SnSi3 (Cmcm), -1% biaxial strain in the (001) plane by PBEsol → density of states within about 0.2 eV of the Fermi energy 0.168 states/eV per atom, ΔE vs. the undeformed cell 2.338 meV/atom, average of the two in-plane principal stresses (tension taken as positive) -1.544 GPa